TiVN (space group P4/nmm) by DFT-PBEsol → elastic constant C33 448.9 GPa, elastic constant C44 129.9 GPa, Drude ħω_p (rms average over x, y and z) 4.830 eV, ab-plane unscreened plasma frequency 5.292 eV, intraband plasma frequency ωp (E ∥ c) 3.741 eV, mean ρ0 × λ over crystal directions 11.11 10⁻¹⁶ Ω m²
orthorhombic Ti3TeSe (space group Cmcm, no. 63) by DFT (LDA) (remark: doubtful: it includes the strain energy of another functional's geometry) → E_f -0.78 eV per atom